According to GFN1-xTB (tight binding), ZrTi4N4 [I4/m, tetragonal] (-3% (001) biaxial strain) (remark: without LO-TO splitting) has a highest zone-center phonon of 575 cm-1.

At the GGA-PBEsol level, Fr2PdPtO4 [Amm2] shows a volume of 25 Å³/atom.

According to PET-MAD-S 1.6 (machine-learned potential), YLa3Te4F4 [P2/m, monoclinic] (remark: doubtful: the cell and its end members may not have kept one structure) has an energy of mixing from LaTeF and YTeF in the R-3m structure of 48.56 meV/atom.

At the HSE level, Mn3MgSe3Te [P3m1, trigonal] (remark: not the ground state) shows a magnetic moment of 1.9 μB/atom.

According to GGA-PBEsol, Al4Sb3As [R-3m, rhombohedral] has a lowest optical phonon at the zone centre (negative if imaginary) of 60.59 cm⁻¹.

At the GGA-PBEsol level, Zr2Y2GeSi [P4mm, tetragonal] shows a bulk modulus of 89 GPa.

According to EV93, HgAg2SiTe4 [I-42m] has a theoretical smallest direct gap of 0.261 eV.

At the v2-sregTM level, MoW4Nb [C2/m, monoclinic] (under 2 GPa pressure) shows a density of states within about 0.2 eV of the Fermi level of 0.393 states/eV per atom.